Computed values

monoclinic Ti3GeO8 (No. 12) / r²SCAN / unit cell dimension a 9.094 Å / b lattice parameter 5.881 Å / lattice parameter c 4.550 Å / density 4.698 g/cm^3 / average nearest-neighbour interatomic distance 1.914 Å / cell angle beta (conventional cell) 90.15 deg